Calculated properties

With DD-r2SCANH with spin-orbit coupling, we obtain for hexagonal perovskite Nb$_{4}$Ba$_{5}$O$_{15}$ a difference between the lowest direct and fundamental band gaps (E$_{dir}$ − E$_{g}$) in DD-r2SCANH of 0.02 eV.
Calculations on LiBa$_{3}$Ta$_{2}$O$_{11}$B$_{2}$F (#38) with DD-r2SCANH with spin-orbit coupling yield a difference between the lowest direct and fundamental band gaps (E$_{dir}$ − E$_{g}$) in DD-r2SCANH of 0.06 eV.
With DD-r2SCANH with spin-orbit coupling, we obtain for CuLaO$_{2}$ (#62) a difference between the lowest direct and fundamental band gaps (E$_{dir}$ − E$_{g}$) in DD-r2SCANH of 0.40 eV.
Calculations on SiAs$_{4}$S$_{4}$ (#82) with DD-r2SCANH with spin-orbit coupling yield a difference between the lowest direct and fundamental band gaps (E$_{dir}$ − E$_{g}$) in DD-r2SCANH of 0.34 eV.
With DD-r2SCANH with spin-orbit coupling, we obtain for SnBe$_{2}$SiP$_{4}$ (#115) a difference between the lowest direct and fundamental band gaps (E$_{dir}$ − E$_{g}$) in DD-r2SCANH of 0.31 eV.
With DD-r2SCANH with spin-orbit coupling, we obtain for rutile zinc fluoride a difference between the lowest direct and fundamental band gaps (E$_{dir}$ − E$_{g}$) in DD-r2SCANH of 0.07 eV.
With DD-r2SCANH, we obtain for ScV3O9 (C2/c) a difference between the lowest direct and fundamental band gaps (E$_{dir}$ − E$_{g}$) in DD-r2SCANH of 0.03 eV.
Calculations on pentacalcium trialuminate (Ca$_{5}$Al$_{6}$O$_{14}$) (#36) with DD-r2SCANH yield a difference between the lowest direct and fundamental band gaps (E$_{dir}$ − E$_{g}$) in DD-r2SCANH of 0.01 eV.
With DD-r2SCANH with spin-orbit coupling, we obtain for LiGaO2 (I-42d) a difference between the lowest direct and fundamental band gaps (E$_{dir}$ − E$_{g}$) in DD-r2SCANH of 0.00 eV.
Calculations on Mg2GeS4 (Pnma) with DD-r2SCANH with spin-orbit coupling yield a difference between the lowest direct and fundamental band gaps (E$_{dir}$ − E$_{g}$) in DD-r2SCANH of 0.13 eV.
Calculations on ZnAgPSe$_{4}$ (#82) with DD-r2SCANH with spin-orbit coupling yield a difference between the lowest direct and fundamental band gaps (E$_{dir}$ − E$_{g}$) in DD-r2SCANH of 0.07 eV.
Calculations on Mg5Sn3(CN2)2N6 (R-3m) with DD-r2SCANH with spin-orbit coupling yield a difference between the lowest direct and fundamental band gaps (E$_{dir}$ − E$_{g}$) in DD-r2SCANH of 0.03 eV.
With DD-r2SCANH with spin-orbit coupling, we obtain for Sn$_{2}$ZrO$_{6}$ (#162) a difference between the lowest direct and fundamental band gaps (E$_{dir}$ − E$_{g}$) in DD-r2SCANH of 0.00 eV.
Calculations on NbCuRb$_{2}$Te$_{4}$ (#70) with DD-r2SCANH with spin-orbit coupling yield a difference between the lowest direct and fundamental band gaps (E$_{dir}$ − E$_{g}$) in DD-r2SCANH of 0.36 eV.
Calculations on macedonite (lead titanate) with DD-r2SCANH with spin-orbit coupling yield a difference between the lowest direct and fundamental band gaps (E$_{dir}$ − E$_{g}$) in DD-r2SCANH of 0.80 eV.
With DD-r2SCANH with spin-orbit coupling, we obtain for BeGaNS (P3m1) a difference between the lowest direct and fundamental band gaps (E$_{dir}$ − E$_{g}$) in DD-r2SCANH of 0.00 eV.
With DD-r2SCANH with spin-orbit coupling, we obtain for ZnSi$_{2}$Se (#160) a difference between the lowest direct and fundamental band gaps (E$_{dir}$ − E$_{g}$) in DD-r2SCANH of 0.59 eV.
Calculations on RhFe$_{3}$YAs$_{12}$ (#148) with DD-r2SCANH with spin-orbit coupling yield a difference between the lowest direct and fundamental band gaps (E$_{dir}$ − E$_{g}$) in DD-r2SCANH of 0.46 eV.
With DD-r2SCANH with spin-orbit coupling, we obtain for La2Ac4O6Te3 (Fmmm) a difference between the lowest direct and fundamental band gaps (E$_{dir}$ − E$_{g}$) in DD-r2SCANH of 0.09 eV.
With DD-r2SCANH, we obtain for O3-NaScO2 (R-3m) a difference between the lowest direct and fundamental band gaps (E$_{dir}$ − E$_{g}$) in DD-r2SCANH of 0.74 eV.
Calculations on Al$_{2}$Ge$_{2}$O$_{7}$ (#15) with DD-r2SCANH with spin-orbit coupling yield a difference between the lowest direct and fundamental band gaps (E$_{dir}$ − E$_{g}$) in DD-r2SCANH of 0.00 eV.
With DD-r2SCANH with spin-orbit coupling, we obtain for TaHf$_{2}$GaO$_{8}$ (#121) a difference between the lowest direct and fundamental band gaps (E$_{dir}$ − E$_{g}$) in DD-r2SCANH of 0.14 eV.
With DD-r2SCANH with spin-orbit coupling, we obtain for Be$_{3}$HgTe$_{4}$ (#5) a difference between the lowest direct and fundamental band gaps (E$_{dir}$ − E$_{g}$) in DD-r2SCANH of 0.10 eV.
With DD-r2SCANH, we obtain for W$_{2}$HgSmO$_{8}$ (#2) (remark: 4f levels left out) a difference between the lowest direct and fundamental band gaps (E$_{dir}$ − E$_{g}$) in DD-r2SCANH of 0.33 eV.
Calculations on AlIn$_{3}$GeSiAs$_{4}$ (#8) with DD-r2SCANH with spin-orbit coupling yield a difference between the lowest direct and fundamental band gaps (E$_{dir}$ − E$_{g}$) in DD-r2SCANH of 0.00 eV.
With DD-r2SCANH, we obtain for LiHoMgWN4 (Pc) (remark: 4f levels left out) a difference between the lowest direct and fundamental band gaps (E$_{dir}$ − E$_{g}$) in DD-r2SCANH of 0.46 eV.
Calculations on AlGaCd$_{2}$Sb$_{2}$Te$_{2}$ (#6) with DD-r2SCANH with spin-orbit coupling yield a difference between the lowest direct and fundamental band gaps (E$_{dir}$ − E$_{g}$) in DD-r2SCANH of 0.00 eV.
With DD-r2SCANH with spin-orbit coupling, we obtain for BF$_{13}$SeOC$_{2}$ (#1) a difference between the lowest direct and fundamental band gaps (E$_{dir}$ − E$_{g}$) in DD-r2SCANH of 0.00 eV.
Calculations on Al$_{2}$PON$_{3}$ (#11) with DD-r2SCANH yield a difference between the lowest direct and fundamental band gaps (E$_{dir}$ − E$_{g}$) in DD-r2SCANH of 0.04 eV.
With DD-r2SCANH with spin-orbit coupling, we obtain for Na$_{2}$SbAsSe$_{4}$ (#5) a difference between the lowest direct and fundamental band gaps (E$_{dir}$ − E$_{g}$) in DD-r2SCANH of 0.17 eV.
Calculations on ZnBe2Te3 (I-4m2) with DD-r2SCANH with spin-orbit coupling yield a difference between the lowest direct and fundamental band gaps (E$_{dir}$ − E$_{g}$) in DD-r2SCANH of 0.05 eV.
With DD-r2SCANH with spin-orbit coupling, we obtain for CdZn2O3 (Imm2) a difference between the lowest direct and fundamental band gaps (E$_{dir}$ − E$_{g}$) in DD-r2SCANH of 0.00 eV.